Calculated properties

crystal & symmetry & system & method & remark & result \\
\hline
In₅AlAs₆(101̄0) & No. 157 & slab thickness = 19.1 Å & N12-SX & - & calculated minimum direct band gap 1.332 eV \\
ordered In₀.₇₅Ga₀.₂₅N & No. 115 & neutral indium vacancy defect (site 1 of 2), supercell of 32 atoms & HISS & - & calculated width of the largest electronic gap close to E_F 1.088 eV; calculated energy gap between occupied and unoccupied states 1.088 eV; total spin magnetic moment of the cell 3 μ_B; maximum spin magnetic moment on a single atom 0.767 μ_B \\
Y₄CoPd(001) & No. 15 & slab thickness = 10.2 Å & HSE & - & DOS near E_F (about ±0.2 eV) 0.769 states/eV per atom \\
CaCo₂Si₂N(100) & No. 139 & slab thickness = 3.7 Å & GGA-PBEsol & doubtful & spin polarisation near the Fermi level -39.78 % \\
Cd₃Hg₂ZnS₆ & No. 156 & sulfur-site iodine (next to 4 Cd), site fraction 1/18 & MS0 & - & calculated width of the largest electronic gap close to E_F 0.376 eV; calculated energy gap between occupied and unoccupied states 0.000 eV \\
VAlO₃(100) & No. 11 & slab thickness = 19.6 Å & r²SCAN+D3(BJ) & not the ground state & magnetization M 0.40 μB/atom \\
HfPtPdCu(100) & No. 119 & slab thickness = 7.9 Å & r²SCAN+SOC & - & surface energy per unit area 2.24 J m⁻² \\
BaSr₂Mg & No. 12 & - & HSE & - & DOS near E_F (about ±0.4 eV) 0.930 states/eV per atom \\